DFT results

We ran PET-OMat-S (machine-learned potential) on Ba2AuP (space group Fm-3m) and found that its lowest zone-centre optic mode frequency (negative when imaginary) is 59.78 cm^-1, its Tr(κL)/3 at 300 K is 0.992 W/m·K and its mean κ_lat of the monoisotopic crystal at T = 300 K is 0.993 W/m·K.
We ran PET-MAD-S 1.6+D3(BJ) (machine-learned potential) on trigonal In3GaAl2As6 (space group P3m1) (remark: without LO-TO splitting) and found that its highest phonon wavenumber at q = 0 (without LO–TO splitting) is 379 cm^-1.